Computed values

Q: What does r2SCAN+U ΔSCF, scaled to measurement give for Gd4O4(BO3)Cl [P2_1/c]?
A: The estimated lowest 4f→5d absorption energy of Ce³⁺ is 3.09 eV.